When LaPd2Ga (space group R-3m) is calculated with r²SCAN, the theoretical density is 8.437 g cm⁻³, the mean distance to the closest neighbouring atom is 2.734 Å, the a is 4.409 Å, the c-axis lattice parameter is 14.78 Å and the mean distance between the palladium site and the 10 closest atoms is 2.886 Å.
When MgSr<sub>2</sub>N<sub>6</sub>C<sub>6</sub>O<sub>6</sub> (space group No. 148) is calculated with HSE06, the theoretical density is 3.326 g cm⁻³, the mean distance to the closest neighbouring atom is 1.475 Å, the a is 6.797 Å, the c-axis lattice parameter is 16.91 Å and the mean distance between the strontium site and the 9 closest atoms is 2.750 Å.
When Ba<sub>5</sub>Sb<sub>2</sub>OS (space group No. 123) is calculated with HSE06, the theoretical density is 4.947 g cm⁻³, the mean distance to the closest neighbouring atom is 3.059 Å, the a is 5.156 Å, the c-axis lattice parameter is 12.35 Å and the mean distance between the sulfur site and the 2 closest atoms is 3.013 Å.
We ran r²SCAN on AgRuGa intermetallic (space group No. 47) and found that its theoretical density is 8.510 g cm⁻³, its mean distance to the closest neighbouring atom is 2.571 Å, its a is 2.797 Å, its unit-cell edge length b is 4.092 Å, its c-axis lattice parameter is 4.751 Å and its mean distance between the silver site and the 10 closest atoms is 2.916 Å.
When Rb3RhH6 (space group Fm-3m) (-1.6% uniaxial strain along [110]) is calculated with r²SCAN, the theoretical density is 3.719 g cm⁻³, the mean distance to the closest neighbouring atom is 2.044 Å, the shortest H–neighbor distance in the first coordination shell is 1.663 Å, the maximum distance from H to its first-shell neighbors is 1.665 Å and the average Poisson strain is 0.439 %.
We ran r²SCAN on ZnCd<sub>2</sub>Te<sub>3</sub> (zinc cadmium telluride) (space group No. 36) and found that its theoretical density is 5.666 g cm⁻³, its mean distance to the closest neighbouring atom is 2.712 Å, its a is 13.57 Å, its unit-cell edge length b is 7.838 Å, its c-axis lattice parameter is 7.416 Å and its average nearest-neighbor distance around Zn (CN = 4) is 2.654 Å.
We ran r²SCAN on Al<sub>3</sub>Ga<sub>3</sub>B<sub>2</sub>Sb<sub>8</sub> (space group No. 160) and found that its theoretical density is 5.057 g cm⁻³, its mean distance to the closest neighbouring atom is 2.522 Å, its a is 4.200 Å, its c-axis lattice parameter is 82.91 Å and its average distance from the Sb site to its first coordination shell is 2.584 Å.
We ran r²SCAN on NaMg<sub>4</sub>Sb<sub>3</sub> (sodium magnesium antimonide) (space group No. 166) and found that its theoretical density is 3.570 g cm⁻³, its mean distance to the closest neighbouring atom is 2.865 Å, its a is 4.706 Å, its c-axis lattice parameter is 35.33 Å and its mean distance between the sodium site and the 6 closest atoms is 3.344 Å.
We ran r²SCAN on orthorhombic SnAg<sub>3</sub> (+1.5% strain applied along the [010] axis) and found that its theoretical density is 9.713 g cm⁻³, its mean distance to the closest neighbouring atom is 2.951 Å, its shortest Ag–neighbor distance in the first coordination shell is 2.942 Å, its maximum distance from Ag to its first-shell neighbors is 3.056 Å and its average Poisson strain is -0.535 %. Experimentally, unstrained SnAg3 (Pmmn) has a density of 9.83 g/cm³ (aged filings).
When Sr<sub>9</sub>P<sub>5</sub>N (space group No. 8) is calculated with HSE06, the theoretical density is 3.459 g cm⁻³, the mean distance to the closest neighbouring atom is 2.896 Å, the a is 18.12 Å, the unit-cell edge length b is 4.574 Å, the c-axis lattice parameter is 11.22 Å and the conventional-cell β is 98.67 deg.
When Sc2InYN4 (space group R-3m) is calculated with PBEsol, the theoretical density is 5.900 g cm⁻³, the mean distance to the closest neighbouring atom is 2.284 Å, the a is 3.279 Å, the c-axis lattice parameter is 31.71 Å and the mean distance between the yttrium site and the 6 closest atoms is 2.373 Å.
We ran r²SCAN on Ga<sub>2</sub>InBSb<sub>4</sub> (space group No. 6) and found that its theoretical density is 5.677 g cm⁻³, its mean distance to the closest neighbouring atom is 2.507 Å, its a is 7.407 Å, its unit-cell edge length b is 4.238 Å, its c-axis lattice parameter is 7.466 Å and its conventional-cell β is 110.2 deg.
When HCl (space group P63mc) is calculated with PBEsol, the theoretical density is 1.453 g cm⁻³, the mean distance to the closest neighbouring atom is 1.303 Å, the a is 4.169 Å, the c-axis lattice parameter is 5.536 Å and the mean distance between the hydrogen site and the 4 closest atoms is 2.439 Å. Measurements on HCl (solid) find a density of 1.503 g/cm³ (78 K).
When Mo<sub>2</sub>Ru intermetallic (space group No. 67) is calculated with r²SCAN, the theoretical density is 10.78 g cm⁻³, the mean distance to the closest neighbouring atom is 2.642 Å, the a is 3.252 Å, the unit-cell edge length b is 4.294 Å, the c-axis lattice parameter is 12.92 Å and the mean distance between the ruthenium site and the 14 closest atoms is 2.830 Å.
We ran r²SCAN on W<sub>2</sub>Ru<sub>5</sub>Al intermetallic (space group No. 38) and found that its theoretical density is 13.22 g cm⁻³, its mean distance to the closest neighbouring atom is 2.644 Å, its a is 4.384 Å, its unit-cell edge length b is 5.583 Å, its c-axis lattice parameter is 9.235 Å and its mean distance between the aluminum site and the 12 closest atoms is 2.713 Å.
We ran r²SCAN on Ti3CuN2 (space group P63/mmc) and found that its theoretical density is 5.688 g cm⁻³, its mean distance to the closest neighbouring atom is 2.172 Å, its a is 2.998 Å, its c-axis lattice parameter is 17.64 Å and its mean distance between the copper site and the 12 closest atoms is 2.842 Å.